Simulation summary

Formula & Case & Method & Remark & ΔE vs. bulk m-phase (P21/c) and free H2O at 0 K [meV per cation] & Bulk energy difference ΔE, parent phase minus monoclinic (P21/c) phase [meV per cation] \\
\hline
Pbcn Hf0.5Zr0.5O2 (110) slab in vacuum (4 cation layers) & cations ordered in alternating Hf and Zr planes, 2 H2O added to each face of the 39 Å² surface cell, Miller indices for a 5.0 × 5.7 × 5.2 Å cell & r²SCAN+rVV10 & not checked against measurements & 156.8 & 131.8 \\